Simulation summary

delafossite CoO₂Pd, neutral Co vacancy (VCo), 28 atoms per supercell by DFT (PBE) => avg. 1NN radial relaxation around the defect (+ outward, − inward) 0.112 Å, maximum host-atom displacement Δr_max 0.117 Å
Fe₆PdPt (space group P4/mmm), neutral Fe vacancy (VFe) (site 2 of 2), 32 atoms per supercell by DFT (PBEsol) => avg. 1NN radial relaxation around the defect (+ outward, − inward) -0.041 Å, maximum host-atom displacement Δr_max 0.103 Å
InPtY (space group P31m), neutral Pt vacancy (VPt) (next to 3 In and 6 Y), 27 atoms per supercell by r2SCAN meta-GGA => avg. 1NN radial relaxation around the defect (+ outward, − inward) 0.023 Å, maximum host-atom displacement Δr_max 0.064 Å
AlMgO₄Sc (space group R3m), neutral Al vacancy (VAl), 28 atoms per supercell by DFT (PBE) => avg. 1NN radial relaxation around the defect (+ outward, − inward) 0.204 Å, maximum host-atom displacement Δr_max 0.481 Å
L12 Ni₃Pt, neutral Ni vacancy (VNi), 32 atoms per supercell by DFT (PBE) => avg. 1NN radial relaxation around the defect (+ outward, − inward) -0.020 Å, maximum host-atom displacement Δr_max 0.039 Å
B₂NP (space group P3m1), neutral P vacancy (VP), 36 atoms per supercell by r2SCAN meta-GGA => avg. 1NN radial relaxation around the defect (+ outward, − inward) -0.166 Å, maximum host-atom displacement Δr_max 0.307 Å
GeSi₇ (space group C2/m), neutral Ge vacancy (VGe), 32 atoms per supercell by DFT (PBEsol) (remark: doubtful: the cell, or its vacuum, may be too small for this result) => avg. 1NN radial relaxation around the defect (+ outward, − inward) 0.144 Å, maximum host-atom displacement Δr_max 0.801 Å
TiAgZn3P4 (space group P-43m), neutral Ti vacancy, 36-atom cell by r2SCAN meta-GGA => avg. 1NN radial relaxation around the defect (+ outward, − inward) -0.105 Å, maximum host-atom displacement Δr_max 0.117 Å
HfOS (space group P2₁3), neutral Hf vacancy (VHf), 24 atoms per supercell by DFT (PBEsol) => avg. 1NN radial relaxation around the defect (+ outward, − inward) 0.131 Å, maximum host-atom displacement Δr_max 0.153 Å
MoN₂W (space group P6₃/mmc), neutral N vacancy (VN), 32 atoms per supercell by r2SCAN meta-GGA => avg. 1NN radial relaxation around the defect (+ outward, − inward) -0.039 Å, maximum host-atom displacement Δr_max 0.049 Å
Ge₉Si (space group R3m), neutral Ge vacancy (VGe) (site 1 of 9), 30 atoms per supercell by DFT (PBEsol) => avg. 1NN radial relaxation around the defect (+ outward, − inward) -0.373 Å, maximum host-atom displacement Δr_max 0.432 Å
MoS₄W (space group R3m), neutral S vacancy (VS) (site 2 of 4), 24 atoms per supercell by PBE+D3(BJ) => avg. 1NN radial relaxation around the defect (+ outward, − inward) -0.031 Å, maximum host-atom displacement Δr_max 0.042 Å
ClCu₂N₂Sc (space group P6̄m2), neutral Cl vacancy (VCl), 24 atoms per supercell by DFT (PBEsol) => avg. 1NN radial relaxation around the defect (+ outward, − inward) 0.192 Å, maximum host-atom displacement Δr_max 0.192 Å
TiPt3Si4 (space group Pm), neutral Pt vacancy (site 1 of 3), 32-atom cell by r2SCAN meta-GGA => avg. 1NN radial relaxation around the defect (+ outward, − inward) -0.085 Å, maximum host-atom displacement Δr_max 0.252 Å
Sc2In2AlN5 (space group R3m), neutral In vacancy (site 2 of 2), 40-atom cell by DFT (PBEsol) => avg. 1NN radial relaxation around the defect (+ outward, − inward) 0.101 Å, maximum host-atom displacement Δr_max 0.117 Å
GeNiPd (space group P4/nmm), neutral Ni antisite on the Pd site (NiPd), 24 atoms per supercell by DFT (PBEsol) => avg. 1NN radial relaxation around the defect (+ outward, − inward) -0.022 Å, maximum host-atom displacement Δr_max 0.078 Å
CdF₆Sn (space group R3̄), neutral Sn antisite on the Cd site (SnCd), 32 atoms per supercell by DFT (PBE) => avg. 1NN radial relaxation around the defect (+ outward, − inward) 0.098 Å, maximum host-atom displacement Δr_max 0.156 Å
AlIn₅N₆ (space group P3m1), neutral In vacancy (VIn) (site 1 of 5), 36 atoms per supercell by DFT (PBEsol) => avg. 1NN radial relaxation around the defect (+ outward, − inward) 0.190 Å, maximum host-atom displacement Δr_max 0.257 Å
Li₂O₃Ti (space group Immm), neutral Ti vacancy (VTi), 30 atoms per supercell by DFT (PBEsol) => avg. 1NN radial relaxation around the defect (+ outward, − inward) 0.182 Å, maximum host-atom displacement Δr_max 0.293 Å
Hg₂STe₂Zn (space group Imm2), neutral Zn vacancy (VZn), 30 atoms per supercell by DFT (PBEsol) => avg. 1NN radial relaxation around the defect (+ outward, − inward) -0.035 Å, maximum host-atom displacement Δr_max 0.316 Å
AsB₁₂P (space group R3m), neutral As antisite on the P site (AsP), 56 atoms per supercell by r2SCAN meta-GGA => avg. 1NN radial relaxation around the defect (+ outward, − inward) 0.054 Å, maximum host-atom displacement Δr_max 0.054 Å
Al₁₀CuLiO₁₆ (space group P2/m), neutral O vacancy (VO) (site 1 of 6), 28 atoms per supercell by DFT (PBEsol) => avg. 1NN radial relaxation around the defect (+ outward, − inward) -0.030 Å, maximum host-atom displacement Δr_max 0.147 Å
Mg₂O₅Zn₃ (space group R3m), neutral O vacancy (VO) (site 5 of 5), 30 atoms per supercell by DFT (PBE) => avg. 1NN radial relaxation around the defect (+ outward, − inward) -0.060 Å, maximum host-atom displacement Δr_max 0.282 Å
Cu₂GaInO₄ (space group C2/m), neutral Ga vacancy (VGa), 32 atoms per supercell by r2SCAN meta-GGA => avg. 1NN radial relaxation around the defect (+ outward, − inward) 0.344 Å, maximum host-atom displacement Δr_max 0.391 Å
RhAl3 (space group Pm-3m), neutral Rh vacancy, 32-atom cell by DFT (PBEsol) => avg. 1NN radial relaxation around the defect (+ outward, − inward) -0.007 Å, maximum host-atom displacement Δr_max 0.024 Å
stishovite (SiO2) (space group P42/mnm), neutral O vacancy, 24-atom cell by r2SCAN meta-GGA => avg. 1NN radial relaxation around the defect (+ outward, − inward) -0.045 Å, maximum host-atom displacement Δr_max 0.080 Å
AsGa₃N₂ (space group Cmc2₁), neutral Ga vacancy (VGa) (3-fold site), 36 atoms per supercell by r2SCAN meta-GGA (remark: doubtful: a label or description may not fit the structure that was computed) => avg. 1NN radial relaxation around the defect (+ outward, − inward) 0.484 Å
HfN₄Ti₂Zr (space group Pmmm), neutral Hf vacancy (VHf), 32 atoms per supercell by DFT (PBEsol) => avg. 1NN radial relaxation around the defect (+ outward, − inward) 0.019 Å, maximum host-atom displacement Δr_max 0.123 Å
O₆RuSr₂Zr (space group I4/m), neutral O vacancy (VO) (6-fold site), 30 atoms per supercell by r2SCAN meta-GGA => avg. 1NN radial relaxation around the defect (+ outward, − inward) -0.065 Å, maximum host-atom displacement Δr_max 0.205 Å
Mg₃O₄Zn (space group R3̄m), neutral Zn vacancy (VZn), 32 atoms per supercell by DFT (PBEsol) => avg. 1NN radial relaxation around the defect (+ outward, − inward) 0.078 Å, maximum host-atom displacement Δr_max 0.097 Å
HfMo₃WZr (space group R3m), neutral Mo antisite on the Hf site (MoHf), 24 atoms per supercell by DFT (PBEsol) => avg. 1NN radial relaxation around the defect (+ outward, − inward) -0.014 Å, maximum host-atom displacement Δr_max 0.020 Å
sodalite-type Al₆Ca₄O₁₃, neutral Ca vacancy (VCa), 46 atoms per supercell by DFT (PBE) => avg. 1NN radial relaxation around the defect (+ outward, − inward) 0.215 Å, maximum host-atom displacement Δr_max 0.587 Å